- BN (space group F4̄3m), C–H defect pair (C_N–Hᵢ), charge -1, spin 1/2, about Cs symmetry, nucleus: B with 1 H at 1.39 Å, 2 N at 1.51 Å and 1 C at 1.52 Å, with the most spin: DD-PBE0 on HSE06 geometries (remark: this charge is never the stable one) isotropic ¹¹B hyperfine coupling a 58.5 MHz, axial ¹¹B hyperfine coupling b (A∥ = a + 2b) 36.7 MHz, quadrupole coupling eQVzz/h of ¹¹B -1.23 MHz, net spin on the atom (in its Voronoi cell) 0.346 electrons
- ordered Hf₀.₅Zr₀.₅O₂ (space group Pc), Ga–La defect pair (Ga_Hf–La_Hf), polar orthorhombic phase, Hf and Zr in alternate (001) planes, charge -1, spin 1/2, about C1 symmetry, nucleus: O with 2 Hf at 2.07 to 2.12 Å and 1 Zr at 2.15 Å, 2.62 Å from the atom with the most spin: PBEsol on HSE06 geometries (remark: this charge is never the stable one) isotropic ¹⁷O hyperfine coupling a -5.88 MHz, axial ¹⁷O hyperfine coupling b (A∥ = a + 2b) -10.4 MHz, quadrupole coupling eQVzz/h of ¹⁷O 1.14 MHz, net spin on the atom (in its Voronoi cell) 0.066 electrons
- bare β-Si3N4(0001), surface Si atom (bonded to 3 N, and to N of the adsorbate; 0.2 Å below the adsorbate-free surface's top heavy atom; Si-N 1.62 to 1.81 Å, Si-adsorbate N 1.87 Å) beside intact adsorbed Ta(NMe2)5, coverage 0.67 per nm²: r2SCAN ΔSCF on r2SCAN+rVV10 geometries (remark: its lab check passed, but had no case like this; the surface is metastable, as it has a lower form; at best metastable, as a reacted form is lower) core-level Si 2p3/2 binding energy (from the vacuum level of the adsorbate-free surface, calibrated to one measured line) 106.82 eV, core-level Si 2p3/2 binding-energy shift (relative to the substrate's own line) 0.02 eV, initial-state part of the Si 2p3/2 shift (relative to the substrate's own line) 0.09 eV, final-state (screening) part of the Si 2p3/2 shift (relative to the substrate's own line) -0.07 eV
- amorphous HfO₂ surface at a coverage of 6.7 F atoms per nm², C atom (bonded to 3 H and In; C-In 2.14 Å) of intact adsorbed InMe3, at a coverage of 0.84/nm²: r2SCAN ΔSCF on r2SCAN+rVV10 geometries (remark: its lab check passed, but had no case like this; one small patch, and a learned potential made the glass; the surface is metastable, as it has a lower form) core-level C 1s binding energy (from the vacuum level of the adsorbate-free surface, calibrated to one measured line) 288.87 eV
- amorphous In-Ga-Zn oxide (In:Ga:Zn = 3:1:1), In atom (with a share of the trapped electrons; neighbours O at 2.10, 2.12 and 2.21 Å; nearest metal Ga at 2.85 Å; 1.4 Å from the defect) at an O vacancy (charge 0; the missing O was bonded to 1 In and 2 Ga; nearest metals In at 1.4 Å, Ga at 1.8 Å, Ga at 2.3 Å, In at 3.5 Å and In at 3.5 Å): r2SCAN (remark: not checked against measurements; a learned potential made the glass; it may ionize in a larger cell; with the core hole its sign may differ) initial-state In 1s binding-energy shift (relative to its element's mean in the defect-free film) 0.03 eV, initial-state In 1s binding-energy shift (relative to the same atom without the defect) 0.28 eV
- polar orthorhombic (Pca21) HfO₂ with Sc on 12.5% of the cation sites and Mo on 6.25% of the cation sites, fully relaxed, one Hf₂₆Sc₄Mo₂O₆₄ special quasirandom structure (SQS), single-domain, x_1 along the long axis and x_3 along P, with P referenced to fluorite: LDA (remark: not checked against measurements) piezoelectric constant d33 -2.7 pm/V, piezoelectric constant d31 -3.3 pm/V, piezoelectric constant d32 -2.1 pm/V, piezoelectric constant d15 -3.6 pm/V, piezoelectric constant d24 7.9 pm/V, piezoelectric constant d33,f of a clamped film (along c) -4.32 pm/V
- gaseous AlHBr, name: bromohydridoaluminium: binary-encounter-Bethe (BEB) theory on G0W0 levels//ωB97X-D3(BJ) (remark: not checked against measurements) total electron-impact ionization cross section at 10 eV 0.260 Å², total electron-impact ionization cross section at 12 eV 0.830 Å², total electron-impact ionization cross section at 15 eV 2.42 Å², total electron-impact ionization cross section at 20 eV 4.72 Å², total electron-impact ionization cross section at 30 eV 7.16 Å², total electron-impact ionization cross section at 50 eV 8.42 Å²
- amorphous phase of In-Ga-Zn-O with 5:1:6 cation stoichiometry, In atom (bonded to 5 O at 2.05 to 2.40 Å), quenched sample no. 7, free of defects: r2SCAN with semicore states (remark: such values missed their lab check, which had only other elements; a learned potential made the glass) quadrupole coupling C_Q of ¹¹⁵In -179 MHz